DFT results

| formula | method | remark | result |
|---|---|---|---|
| SiCl2F* → SiCl2* + F* on the Si-terminated Mo5Si3(110) surface | harmonic transition-state theory on optB88-vdW//rev-vdW-DF2 | the same calculation in rev-vdW-DF2 missed its lab check on barriers | 200 °C forward rate constant, log10(k/s⁻¹) 6.7; 300 °C forward rate constant, log10(k/s⁻¹) 7.8; 400 °C forward rate constant, log10(k/s⁻¹) 8.6; lg(k_rev/s⁻¹) at 300 °C, site-normalised, unit coverages 7.2 |
| dissociative attachment process e + GaCl(PH3) → Cl + Ga(PH3)⁻ in the gas phase | CCSD(T)//ωB97X-D3(BJ) | not checked against measurements | thermodynamic threshold (T = 0 K) 4.34 eV |